AgPtTi in P4/nmm by HSE06 -> N(E) within ~0.2 eV of EF 0.306 states/eV per atom
Al5RuTi2 in Cmmm by PBEsol -> N(E) within ~0.2 eV of EF 0.638 states/eV per atom, Hill-averaged shear modulus GH 76.51 GPa, isotropic Young's modulus in the Voigt–Reuss–Hill (VRH) scheme 193.3 GPa, ν_VRH 0.263, vL (polycrystal) 7.180 km s⁻¹, transverse elastic wave velocity in the polycrystal 4.071 km s⁻¹
Mo2Ta3 in R-3m by SCAN -> N(E) within ~0.2 eV of EF 0.671 states/eV per atom
MoHf in Cmm2 by PBEsol -> N(E) within ~0.2 eV of EF 1.069 states/eV per atom, direction-averaged Drude plasma frequency 5.101 eV, orientationally averaged ρλ figure of merit 8.301 10⁻¹⁶ Ω m²
AlSrF6 in Fm-3m, keeping the CaAlF6 lattice by r2SCAN -> N(E) within ~0.2 eV of EF 1.493 states/eV per atom
Ca2RhNiZn in Imm2, at 6 GPa by LDA -> N(E) within ~0.2 eV of EF 0.422 states/eV per atom
T′-lanthanum cuprate, biaxial ε∥ = -1.5%, (100) plane by r2SCAN+SOC (remark: doubtful: the cell isn't fully relaxed) -> N(E) within ~0.2 eV of EF 0.109 states/eV per atom, ΔE vs. the undeformed cell 4.876 meV/atom, average in-plane normal stress (+ tensile, − compressive) -3.699 GPa
Al3W in Pm-3m by vdW-DF3-opt2 -> N(E) within ~0.2 eV of EF 0.777 states/eV per atom, mean magnitude of the group velocity on the Fermi surface 4.086 10⁵ m/s
Ni2Ti in Cmcm, under uniaxial strain of +1% in the [010] direction by r2SCAN+rVV10 (remark: doubtful: the average over energy may be far from the value at the Fermi level itself, and can even change the other way) -> N(E) within ~0.2 eV of EF 0.849 states/eV per atom
FeCuBaYO5 in P4mm, under uniaxial strain of -1% in the [001] direction by PBEsol (remark: not the ground state) -> N(E) within ~0.2 eV of EF 0.248 states/eV per atom, spin polarization around the Fermi energy -7.03 %, maximum spin magnetic moment on a single atom 3.206 μB, ΔE vs. the undeformed cell 0.380 meV/atom, uniaxial stress σ (positive in tension) -0.979 GPa
In2Si in I4/mcm by HSEsol -> N(E) within ~0.2 eV of EF 0.385 states/eV per atom
Pt in Fm-3m by WC -> N(E) within ~0.2 eV of EF 1.785 states/eV per atom, mean magnitude of the group velocity on the Fermi surface 4.339 10⁵ m/s, direction-averaged Drude plasma frequency 8.855 eV, orientationally averaged ρλ figure of merit 3.464 10⁻¹⁶ Ω m²; vs measured: plasma energy 5.1 eV